DFT results

PBEsol predicts that Hf3TaFe4 (P4/mmm) has a formation enthalpy of -0.3 eV atom⁻¹.
r²SCAN predicts that Y2Zr2N3 (C2/m) has a formation enthalpy of -1.7 eV atom⁻¹.
r2SCAN+rVV10 gives a 2D slab of Ge4SSe3 (P2_1/m) (1 monolayer) (remark: doubtful: it relaxed to a cell whose proportions differ from the given one's by over 8%) a formation enthalpy of -0.1 eV atom⁻¹.
HSE06+D3(BJ) gives Ni2SnTe2 (P6_3/mmc) (remark: doubtful: it includes the strain energy of another functional's geometry) a formation enthalpy of -0.4 eV atom⁻¹.
PET-OMat-S (machine-learned potential) gives CaNi4Sb2 (P4_2/mnm) a formation enthalpy of -0.3 eV atom⁻¹.
PBEsol gives Sn2Ge3SeTe4 (Imm2) a formation enthalpy of -0.2 eV atom⁻¹.
HSE06 gives Cu3AgCd2Ge2S2Te6 (P1) a formation enthalpy of -0.3 eV atom⁻¹.
r2SCAN+rVV10 predicts that Sn5PbO8 (P-1) has a formation enthalpy of -1.5 eV atom⁻¹.